Formula  Space group  Case  Method  Mean outward displacement of first-shell atoms from the defect site [Å]  Displacement d<sub>max</sub> of the most displaced host atom [Å]
Sr<sub>2</sub>Mg<sub>2</sub>SiGe  P4mm, No. 99  neutral point defect V<sub>Sr</sub> (next to 4 Ge, 4 Mg and 1 Si), 24-atom host supercell  r²SCAN  -0.016  0.115
Sn<sub>3</sub>GeS<sub>2</sub>Se<sub>6</sub>  P3m1, No. 156  neutral point defect Ge<sub>S</sub> (site 1 of 2), 36-atom host supercell  r2SCAN+D3(BJ)  -0.071  0.369
Ga<sub>6</sub>Al<sub>2</sub>P<sub>3</sub>As<sub>5</sub>  Pm, No. 6  neutral point defect V<sub>As</sub> (site 1 of 5), 32-atom host supercell  r²SCAN  -0.188  0.757
Au<sub>7</sub>Ag<sub>5</sub>  C2/m, No. 12  neutral point defect V<sub>Ag</sub> (next to 2 Ag and 10 Au), 36-atom host supercell  r²SCAN  -0.049  0.087
TiSiC<sub>2</sub>  P-4m2, No. 115  neutral point defect V<sub>Si</sub>, 32-atom host supercell  r²SCAN  0.361  0.366
FePtPdNi<sub>5</sub>  P4/mmm, No. 123  neutral point defect V<sub>Pt</sub>, 32-atom host supercell  r²SCAN  -0.048  0.112
Mg2RhIn3  Pmma  neutral Mg-on-Rh antisite, 24-atom cell  r²SCAN  0.140  0.243
ordered ReO3-type FeZrF<sub>6</sub>  -  neutral point defect V<sub>Fe</sub>, 32-atom host supercell  r²SCAN  0.107  0.107
Rb<sub>2</sub>CaMgBi<sub>2</sub>  P-4m2, No. 115  neutral point defect Ca<sub>Rb</sub>, 24-atom host supercell  r²SCAN  -0.042  0.148
ScInAl<sub>6</sub>N<sub>8</sub>  P3m1, No. 156  neutral point defect V<sub>N</sub> (site 6 of 8), 64-atom host supercell  r²SCAN  0.044  0.066
Cd<sub>4</sub>HfSnO<sub>8</sub>  P2/m, No. 10  neutral point defect V<sub>O</sub> (next to 4 Cd and 1 Sn), 28-atom host supercell  r²SCAN  -0.044  0.136
Ti<sub>3</sub>Ni<sub>4</sub>Si<sub>4</sub>  C2/m, No. 12  neutral point defect Ti<sub>Ni</sub>, 33-atom host supercell  r²SCAN  0.052  0.209
Mg<sub>2</sub>Ni<sub>3</sub>In  P6<sub>3</sub>/mmc, No. 194  neutral point defect V<sub>Ni</sub>, 36-atom host supercell  r²SCAN  0.026  0.240
La<sub>2</sub>Pd<sub>3</sub>AuAs<sub>4</sub>  P-4m2, No. 115  neutral point defect V<sub>La</sub>, 30-atom host supercell  r²SCAN  -0.004  0.087
chalcopyrite ZnGeSb<sub>2</sub>  I-42d, No. 122  neutral point defect V<sub>Zn</sub>, 32-atom host supercell  r²SCAN  -0.268  0.278
AgCuAl3  I4mm  neutral Cu vacancy, 45-atom cell  r²SCAN  -0.030  0.143
Ag3Cu2Al3  P3m1  neutral Al vacancy (next to 6 Ag and 6 Al), 32-atom cell  r²SCAN  -0.022  0.053
SrCo4O8  R-3m  neutral Co vacancy (site 1 of 2), 26-atom cell  r²SCAN  0.125  0.145
Ge3SiO8  C2  neutral Si-on-Ge antisite (site 1 of 2), 24-atom cell  r²SCAN  -0.121  0.135
Ti<sub>2</sub>Rh<sub>9</sub>Cu  P4/mmm, No. 123  neutral point defect V<sub>Rh</sub> (site 4 of 4), 48-atom host supercell  r²SCAN  -0.026  0.058
L12 AgCu3  Pm-3m  neutral Ag-on-Cu antisite, 32-atom cell  r²SCAN  0.054  0.060
Cd<sub>2</sub>Hg<sub>5</sub>Te<sub>7</sub>  I-4m2, No. 119  neutral point defect V<sub>Cd</sub>, 28-atom host supercell  r²SCAN  -0.236  0.262
PdCu<sub>4</sub>  C2/m, No. 12  neutral point defect V<sub>Pd</sub>, 30-atom host supercell  r²SCAN  -0.058  0.079
Hf<sub>5</sub>TiN<sub>6</sub>  R32, No. 155  neutral point defect V<sub>Hf</sub> (site 2 of 2), 48-atom host supercell  r²SCAN  0.079  0.087
SrNi<sub>2</sub>Sb<sub>2</sub>  P4/nmm, No. 129  neutral point defect V<sub>Ni</sub> (4-fold site), 30-atom host supercell  r²SCAN  0.065  0.116
BaLa<sub>3</sub>Ag<sub>4</sub>  P4/mmm, No. 123  neutral point defect La<sub>Ba</sub>, 32-atom host supercell  r²SCAN  -0.088  0.155
Ga<sub>3</sub>Al<sub>3</sub>NAs<sub>5</sub>  Pm, No. 6  neutral point defect V<sub>Ga</sub> (site 3 of 3), 24-atom host supercell  r²SCAN  -0.211  0.219
RuZnSn<sub>4</sub>  I4/mcm, No. 140  neutral point defect Zn<sub>Sn</sub>, 24-atom host supercell  r²SCAN  -0.062  0.213
La<sub>8</sub>Bi<sub>3</sub>Te<sub>4</sub>Se  R-3m, No. 166  neutral point defect Se<sub>Te</sub> (site 1 of 2), 32-atom host supercell  r²SCAN  -0.118  0.118
PdCu<sub>3</sub>  P6<sub>3</sub>/mmc, No. 194  neutral point defect V<sub>Cu</sub>, 24-atom host supercell  r²SCAN  -0.015  0.073
Ag₂RhCl₆ (silver rhodium chloride)  No. 148  neutral vacancy on the rhodium sublattice, cell size N_atoms = 36  r2SCAN+D3(BJ)  0.261  2.499
CsRbHgSn  Amm2, No. 38  neutral point defect V<sub>Cs</sub>, 32-atom host supercell  PBEsol  -0.081  0.638